r²SCAN+rVV10 predicts that Sr3MnAs3 in Pnma has a mean phonon frequency (Sr) of 110 cm-1, a mean phonon frequency (Mn) of 168 cm-1 and a mean phonon frequency (As) of 129 cm-1. r²SCAN+rVV10 gives BaAg2SiTe2Se2 in C2 an energy above hull of 47 meV/atom, a cohesive energy of 3.73 eV/atom, a density of 5.79 g/cm³ and a formation energy with spin-orbit coupling of -0.747 eV/atom. r²SCAN+U gives CaF₆NiZn in P4₂nm, #102 (at T = 300 K) a frequency below which heat is carried in 100 nm grains (50%) of 80 cm-1 and a frequency below which heat is carried in 100 nm grains (90%) of 209 cm-1. r2SCAN meta-GGA predicts that O₁₉Sb₆Sr₄ in I23, #197 has a mean phonon frequency (Sr) of 121 cm-1, a mean phonon frequency (Sb) of 245 cm-1 and a mean phonon frequency (O) of 459 cm-1. r2SCAN meta-GGA predicts that CuMg(SO4)2 in P21/c (at 600 K) has a median free path (heat carriers) of 8.8 nm, a median speed (heat carriers) of 2.8 km/s and a median lifetime (heat carriers) of 3.0 ps. r2SCAN meta-GGA gives Mg2InVO6 in R3 a highest polar longitudinal frequency of 772 cm-1. r2SCAN meta-GGA gives BaBiAlO4 in P21/m a rms displacement along one axis at 0 K (Ba) of 0.040 Å, a rms displacement along one axis at 0 K (Bi) of 0.035 Å, a rms displacement along one axis at 0 K (Al) of 0.047 Å and a rms displacement along one axis at 0 K (O) of 0.065 Å. r²SCAN+rVV10 and r²SCAN predicts that ordered W₀.₇₅Mo₀.₂₅Te₂ in P6̄m2, #187 has an elastic constant (C11) of 137 GPa, an elastic constant (C12) of 28.3 GPa, an elastic constant (C13) of 11.2 GPa, an elastic constant (C33) of 44.1 GPa and an elastic constant (C44) of 18.8 GPa.